First-principles data

Crystal, Case, Method, Remark, ¹¹⁵In isotropic hyperfine coupling constant [MHz], ¹¹⁵In A-tensor principal value (smallest by absolute value) [MHz], Principal ¹¹⁵In hyperfine coupling constant of intermediate magnitude [MHz], ¹¹⁵In hyperfine coupling tensor principal component (largest in magnitude) [MHz]
"In-Ga-Zn oxide (amorphous, 1:2:1 metal atomic ratio)", "In atom (neighbours O at 2.05, 2.15, 2.16, 2.17, 2.31 and 2.42 Å; nearest metal Zn at 3.13 Å; 4.06 Å from the defect) at an O vacancy (charge +1; the missing O was bonded to 3 Ga; nearest metals Ga at 1.8 Å, Ga at 1.8 Å, Ga at 2.4 Å, Ga at 3.3 Å and Zn at 3.4 Å)", HSE06 on r2SCAN geometries, not checked against measurements; a learned potential made the glass; this method's Ga and In couplings were 30 to 70% too small in two measured radicals; the isotropic part lacks core polarization; this form is never the stable one in HSE06, 18.7, 17.5, 18.0, 20.6